Crystal, Symmetry, Case, Theory, Atomic volume [A^3/atom]
Mo3Nb2Ta, #10, ε_biax = -1.5% in the (001) plane, PET-MAD-S 1.6 (machine-learned potential), 16.6
Au2InSb2, #194, -, DFT (r2SCAN), 24.5